DFT results

Calculations on BaSrLaBiO6 in P-1 with r²SCAN yield a volume of 17 Å³ per atom.
Calculations on Ag7Sn in No. 187 with GGA-PBEsol yield an energy of formation of 0.0 eV per atom.
With HSE, we obtain for thortveitite-type In2Ge2O7 in C2/m a calculated least direct gap of 3.89 eV, a density of 5.67 g/cm³ and an energy above competing phases of -27 meV/atom. In experiments on it, the band gap is 4.43 eV.
Calculations on Tm2RuSn2 in No. 12 with r²SCAN+rVV10 yield an energy of formation of -0.7 eV per atom.
Calculations on cubic strontium titanate with r²SCAN yield a calculated least direct gap of 2.63 eV. Measurements on it find a smallest direct gap of 3.75 eV (cubic perovskite).
With anisotropic Eliashberg theory in r²SCAN, we obtain for Tb3P2Se in No. 164 a superconducting temperature by anisotropic Eliashberg theory in r2SCAN, with any correction for spin-orbit coupling of 0.0 K.
With r²SCAN, we obtain for the (110) surface of CaYO(BO3) in Pnma a surface energy of 0.9 J/m².
With r²SCAN with the coupling to phonons, we obtain for Pd5P2 in C2/c a Sommerfeld coefficient γ in r2SCAN of 7.25 mJ/(mol K²).
With Boltzmann equation in the hybrid HSE06, we obtain for pyrochlore yttrium pyrogermanate a share of the lattice thermal conductivity that is tunnelling between modes at 300 K by the Boltzmann equation in HSE06 of 9.66 %, a ratio of the best direction's lattice thermal conductivity to the worst's at 300 K by the Boltzmann equation in HSE06 of 1.00, a lattice thermal conductivity in HSE06 at 300 K in the worst direction of 6.33 W/(m K), a mean width of the phonons, as a share of their frequency, at 300 K by the Boltzmann equation in HSE06 of 2.48 % and a mean lattice thermal conductivity at 300 K by the Boltzmann equation in HSE06 of 6.33 W/(m K).
Calculations on FeGeSbO6 in No. 102 with derived from displacements and Berry phases for the dielectric response (r²SCAN+U) yield a mean frequency of the polar vibrations of 326 cm⁻¹.
With r²SCAN, we obtain for Lu2PtN2 in No. 139 an energy of formation of -1.7 eV per atom.
Calculations on the (311) surface of Sc2Ni in Fd-3m (no spin) with r²SCAN+rVV10 yield a surface energy of 1.7 J/m².
Calculations on PbTi2O5 in No. 5 (gap: own) with r²SCAN, with independent particles yield a highest principal long-wave refractive index of 2.51 and an energy of the single oscillator that stands for its dispersion of 5.8 eV.
With r²SCAN+rVV10, we obtain for ordered CdTe0.25Se0.75(122) in No. 25 a surface energy of 0.4 J/m².
Calculations on BaMg3TiN4 in No. 8 with r²SCANh yield a volume of 14 Å³ per atom.
Calculations on Sr2PBr(10-14) in No. 166 with r²SCAN+rVV10 yield a surface energy of 0.5 J/m².